Calculated properties

At the HSE level, a Li interstitial in alpha-magnesium bismuthide shows a (0/+) charge transition level above the VBM of 0.24 eV and a (0/+) charge transition level below the CBM of 0.00 eV.

According to r2SCAN+rVV10 with HSE06 band edges, F on Se's site in K4GeSe4 (space group P-43n) (site 24i at 0.1 0.35 0.61) (remark: further charges may be stable) has a (-/+) charge transition level above the VBM of 1.88 eV and a (-/+) charge transition level below the CBM of 1.36 eV.